Relaxed structures from a DFT study of As on Si's site near the interface of SiO2 on Si(001) (model 3)

They can include metastable forms and reference structures, such as a clean host or a free molecule. Learned potentials proposed many of the starting structures, and made any amorphous part.

A periodic cell (AsH12O138Si265, charge -1), relaxed in HSE06:
416
Lattice="10.8886 10.8886 0 -10.8886 10.8886 0 0.5359 0.1607 30.0152" pbc="T T T"
O -8.074 8.18 0.181
O 2.793 8.24 0.183
O -2.609 13.627 0.239
O -2.553 2.717 0.279
Si -6.918 9.3 0.586
Si 4.422 14.985 0.648
Si 1.666 17.986 0.627
Si 4.25 4.438 0.73
Si 1.625 7.17 0.655
Si 3.923 9.343 0.663
Si -9.555 12.118 0.73
Si 1.288 12.203 0.748
Si -3.717 12.466 0.657
Si -1.422 3.781 0.84
Si -3.425 7.387 0.784
Si -1.777 9.154 0.763
Si 7.267 12.459 0.79
Si -1.491 14.67 0.836
Si -3.443 18.294 0.811
Si -1.732 19.997 0.77
Si -5.308 8.201 1.948
Si -5.355 13.686 1.881
Si 2.834 16.296 1.861
Si -2.542 5.53 1.98
Si 0.051 8.272 1.998
Si 5.578 8.258 1.986
Si -8.033 10.872 1.978
Si 2.825 10.951 2.008
Si -2.599 16.411 1.985
Si 0.091 19.086 1.993
Si 2.794 5.639 2.06
Si -2.659 10.907 2.073
Si 8.335 10.867 2.114
Si 5.691 13.657 2.08
Si 0.111 2.639 2.156
Si 0.012 13.518 2.188
Si -6.659 6.762 3.27
Si -6.673 12.295 3.288
Si -4.011 15.03 3.315
Si 1.478 14.98 3.32
Si 1.495 4.129 3.358
Si -3.891 4.179 3.404
Si -1.17 6.811 3.393
Si 4.233 6.904 3.401
Si -9.423 9.556 3.357
Si -4.059 9.581 3.399
Si 1.441 9.607 3.375
Si 6.86 9.609 3.427
Si 4.233 12.292 3.355
Si -1.192 17.675 3.383
Si -1.211 1.304 3.511
Si -1.305 12.171 3.514
Si -8.035 8.145 4.647
Si -5.325 5.476 4.73
Si -2.618 8.188 4.69
Si 2.836 8.249 4.725
Si -5.371 10.955 4.742
Si -8.025 13.639 4.691
Si 2.847 13.643 4.703
Si -2.659 13.654 4.719
Si 0.155 16.327 4.738
Si -5.331 16.37 4.73
Si -2.609 19.069 4.697
Si -2.575 2.756 4.759
Si 0.157 5.459 4.765
Si -10.73 10.856 4.814
Si 0.113 10.882 4.822
Si 5.542 10.958 4.789
Si -6.717 9.536 6.048
Si -1.209 4.097 6.113
Si -3.962 6.84 6.082
Si 1.516 6.841 6.09
Si -1.269 9.511 6.113
Si 4.179 9.581 6.116
Si -9.38 12.278 6.088
Si -3.991 12.295 6.097
Si 1.486 12.286 6.095
Si 6.932 12.307 6.115
Si -6.683 14.999 6.077
Si -1.243 14.972 6.069
Si 4.209 14.996 6.078
Si -3.957 17.721 6.084
Si 1.515 17.703 6.068
Si -1.253 20.399 6.107
Si -2.598 5.46 7.434
Si -5.337 8.204 7.429
Si 0.119 8.165 7.447
Si 5.558 8.198 7.442
Si -8.051 10.894 7.437
Si -2.618 10.916 7.444
Si -2.591 16.343 7.427
Si 0.13 19.042 7.432
Si 0.141 2.727 7.465
Si 2.86 5.471 7.454
Si 2.826 10.93 7.469
Si 8.29 10.909 7.452
Si -5.333 13.648 7.452
Si 0.111 13.624 7.452
Si 5.565 13.653 7.457
Si 2.858 16.354 7.451
Si 1.504 4.093 8.805
Si -1.228 6.799 8.796
Si 4.218 6.832 8.823
Si 1.465 9.541 8.802
Si -3.986 9.563 8.801
Si 6.912 9.56 8.805
Si -6.692 12.271 8.777
Si -1.249 12.26 8.82
Si 4.199 12.291 8.795
Si 9.653 12.26 8.825
Si -3.948 14.992 8.801
Si 1.49 14.98 8.796
Si 6.939 14.999 8.81
Si -1.222 17.683 8.787
Si 4.215 17.723 8.814
Si 1.47 20.421 8.79
Si -2.611 8.165 10.115
Si 8.287 8.159 10.114
Si 0.132 5.435 10.154
Si 2.832 8.195 10.171
Si -5.348 10.942 10.152
Si 0.116 10.889 10.171
Si 5.542 10.94 10.152
Si -8.021 13.622 10.163
Si -2.609 13.629 10.185
Si 2.859 13.635 10.168
Si 8.283 13.628 10.186
Si 0.132 16.325 10.153
Si -5.295 16.35 10.166
Si 5.587 16.357 10.168
Si 2.832 19.082 10.168
Si 0.126 21.77 10.169
Si -1.219 4.095 11.533
Si -3.934 6.823 11.521
Si 1.497 6.78 11.513
Si 6.96 6.818 11.519
Si -1.271 9.504 11.484
Si 9.623 9.5 11.483
Si -6.707 9.595 11.509
Si 4.183 9.594 11.512
Si -9.375 12.245 11.502
Si 1.51 12.248 11.504
Si -4.016 12.294 11.541
Si 6.873 12.292 11.541
Si -6.645 14.981 11.524
Si -1.221 14.983 11.532
Si 4.236 14.99 11.527
Si 1.496 17.668 11.511
Si 0.163 2.708 12.841
Si 0.065 8.098 12.824
Si -5.323 8.226 12.8
Si 5.572 8.221 12.798
Si -2.678 10.847 12.802
Si 8.214 10.844 12.8
Si 0.16 13.599 12.844
Si 0.069 18.984 12.825
Si -2.577 5.456 12.904
Si 2.907 5.451 12.88
Si -8.045 10.929 12.935
Si 2.841 10.928 12.934
Si -2.574 16.344 12.907
Si 2.9 16.343 12.886
Si -5.334 13.668 12.981
Si 5.549 13.667 12.976
Si 1.431 9.443 14.121
Si -1.288 12.202 14.057
Si 9.601 12.203 14.054
Si 1.432 20.333 14.119
Si 1.558 4.048 14.203
Si 4.279 6.888 14.19
Si -4.013 9.525 14.235
Si 6.88 9.52 14.233
Si 1.552 14.938 14.21
Si 4.27 17.784 14.189
Si -1.236 6.793 14.31
Si 6.96 15.049 14.323
Si -3.925 15.05 14.33
Si -1.231 17.679 14.311
Si -6.698 12.299 14.368
Si 4.187 12.296 14.367
Si -0.013 10.749 15.384
Si 10.88 10.754 15.379
Si 2.818 8.174 15.507
Si -2.513 13.561 15.511
Si 8.372 13.561 15.507
Si 2.815 19.069 15.512
Si 0.211 5.385 15.555
Si -5.139 5.756 15.631
Si 5.761 5.76 15.646
Si -2.652 8.183 15.623
Si 8.247 8.182 15.624
Si 0.209 16.274 15.567
Si 3.031 2.972 15.744
Si -5.313 10.9 15.658
Si 5.574 10.893 15.652
Si 3.02 13.852 15.747
O 1.05 0.87 16.122
O 1.042 11.751 16.133
Si -0.784 3.647 16.748
Si -0.784 14.533 16.76
Si 4.2 15.512 16.841
Si 4.21 4.626 16.854
Si 1.784 6.555 16.854
Si -6.879 9.63 16.883
Si 4.013 9.619 16.882
Si -1.51 9.744 16.881
Si 9.388 9.748 16.877
Si -3.631 12.038 16.898
Si 7.256 12.032 16.89
Si 1.782 17.45 16.862
Si 0.811 2.016 17.239
O 2.324 2.613 17.234
Si -3.995 7.116 17.237
O 2.319 13.492 17.24
Si 6.918 7.119 17.252
Si 0.805 12.895 17.254
O 3.003 5.606 17.399
O -2.552 10.906 17.405
O 8.34 10.905 17.401
O 3 16.494 17.396
H -7.787 10.565 17.6
H 3.106 10.553 17.602
H -1.189 4.044 18.108
O 1.047 7.199 18.15
O -5.888 14.89 18.132
H -1.195 14.93 18.117
O 4.995 14.885 18.112
O -0.918 8.978 18.203
O -4.155 12.884 18.189
O 6.723 12.871 18.182
O 1.06 18.096 18.167
O -0.91 19.872 18.2
Si -5.518 8.522 18.383
Si 5.396 8.531 18.377
O 0.3 1.268 18.576
O 0.291 12.143 18.588
O -3.353 4.425 18.859
O -1.347 6.423 18.915
Si -0.288 7.661 18.916
Si -4.592 14.283 18.869
Si 6.285 14.273 18.853
O -3.345 15.329 18.877
O -1.333 17.318 18.928
Si -0.28 18.56 18.924
Si -2.917 5.987 19.091
Si -2.899 16.883 19.132
O -4.893 9.784 19.246
O 6.001 9.811 19.23
O -6.141 7.5 19.513
O 4.817 7.501 19.525
Si 0.034 1.24 20.164
Si 0.024 12.096 20.178
O 0.164 8.095 20.402
O -5.042 13.994 20.375
O 5.812 13.981 20.352
O 0.15 19.005 20.415
O 9.336 12.075 20.535
O -1.557 12.011 20.561
O 0.687 2.581 20.745
O -3.184 6.257 20.677
Si -5.216 10.351 20.737
Si 5.66 10.389 20.71
O 0.71 10.73 20.736
O -10.199 10.754 20.732
O 4.652 11.647 20.733
O -3.122 17.128 20.734
O -6.175 11.645 20.77
O 0.649 13.45 20.762
O -7.608 13.788 21.039
O 3.238 13.814 21.014
Si -6.33 7.627 21.123
Si 4.622 7.641 21.132
Si -6.136 13.192 21.246
Si 4.701 13.194 21.213
Si 0.075 9.381 21.377
O -3.824 10.796 21.393
O 7.037 10.903 21.355
Si 0.03 20.305 21.368
O 1.654 4.913 21.503
O 3.114 7.188 21.474
O -5.976 9.158 21.533
O 4.946 9.182 21.529
O 1.581 15.813 21.468
O 3.04 18.102 21.477
Si 1.826 3.291 21.633
O 9.336 9.685 21.593
Si 8.596 11.121 21.629
Si 1.785 14.196 21.622
O -1.5 9.638 21.653
Si -2.273 11.057 21.674
O -5.361 6.64 21.943
O 5.599 6.688 21.979
Si -3.88 6.031 22.128
Si -3.82 16.954 22.194
Si 2.451 6.02 22.371
Si 2.335 16.94 22.352
O -3.941 4.473 22.576
O 5.199 13.348 22.745
O -3.89 15.41 22.689
O 0.847 9.086 22.753
O -5.629 13.368 22.77
O 0.75 20.035 22.774
O 1.595 2.742 23.126
O 3.612 5.203 23.144
O -2.123 11.723 23.121
O 8.765 11.774 23.085
O 1.579 13.665 23.126
O 3.481 16.127 23.146
O -3.135 6.823 23.312
O -3.088 17.809 23.358
O 1.543 6.684 23.513
O 1.361 17.596 23.45
Si -4.645 14.32 23.64
Si 6.19 14.328 23.574
H 2.019 3.169 23.876
Si 0.72 8 23.942
H 2 14.105 23.869
Si 0.683 18.962 23.976
O -0.793 7.537 24.096
O -0.831 18.622 24.344
O 7.21 13.405 24.411
Si 8.104 12.065 24.521
O -3.642 13.362 24.452
Si -2.228 7.081 24.625
Si -2.761 12.007 24.574
O 5.339 15.185 24.649
Si 3.99 5.054 24.702
O -5.508 15.136 24.74
Si 3.944 15.987 24.677
Si -2.279 18.083 24.735
O 7.195 10.787 24.964
O -3.625 10.734 25.074
O 2.765 4.178 25.313
O 1.261 8.626 25.309
O 2.762 15.096 25.349
O 4.106 17.43 25.35
O 1.408 19.565 25.264
O 4.144 6.503 25.38
O -2.083 5.708 25.49
O -2.805 8.255 25.546
O -1.514 12.322 25.549
O 9.324 12.334 25.541
O -2.166 16.688 25.557
O 7.944 8.344 25.669
O -5.326 8.738 25.749
O 5.435 8.82 25.758
H 2.831 10.545 25.808
H -8.03 10.64 25.911
Si -3.843 9.406 26.03
Si 6.883 9.536 25.954
O 0.774 2.678 26.172
O 0.766 13.605 26.192
Si -6.286 7.64 26.441
Si 2.127 9.415 26.423
Si -8.699 9.451 26.449
Si 4.559 7.636 26.46
Si 2.031 3.587 26.63
Si -0.709 2.219 26.666
Si -0.716 13.129 26.682
Si 2.049 14.462 26.652
O -1.498 3.587 27.046
Si -1.891 5.165 27.003
O -7.594 8.399 27.025
O 3.218 8.352 27.02
O -1.538 14.492 27.024
Si -1.925 16.069 27.036
O 3.128 13.501 27.368
O -7.785 13.582 27.425
O 5.318 15.004 27.439
O 1.578 4.847 27.52
O 6.931 10.159 27.457
O -5.517 6.783 27.588
O 5.418 6.881 27.612
O -3.683 9.784 27.564
O 1.133 9.98 27.565
O -5.624 15.09 27.618
O 1.647 15.669 27.633
O 1.131 20.817 27.585
O -0.726 6.041 27.74
O -0.695 16.907 27.712
O -3.281 5.355 27.794
O 5.377 12.31 27.761
O 10.379 12.036 27.871
O -0.494 12.092 27.909
O -3.281 16.275 27.88
Si 4.582 13.687 28.038
Si 6.038 16.303 28.117
As -4.819 11.245 28.239
Si -4.855 16.386 28.215
Si -6.573 14.004 28.425
Si 6.165 11.109 28.521
Si 0.581 5.543 28.573
Si 11.046 10.737 28.591
Si 0.171 10.775 28.594
Si 0.58 16.413 28.586
O -5.834 12.787 29.085
O -0.902 9.736 29.216
O 9.934 9.718 29.201
O -5.737 10.079 29.26
O 5.112 10.199 29.347
O 1.375 17.608 29.323
O 1.388 6.708 29.353
H -3.17 7.281 29.374
H 7.699 7.368 29.388
O -3.524 11.685 29.396
O 7.224 11.822 29.504
O 3.714 4.031 29.647
O 0.038 4.439 29.612
O 4.433 13.982 29.623
O 0.011 15.346 29.644
H 2.468 2.243 29.734
O 5.814 16.196 29.726
O 5.847 5.5 29.838
H 2.37 13.329 29.809
O -9.951 11.21 29.92
O 1.012 11.247 29.888
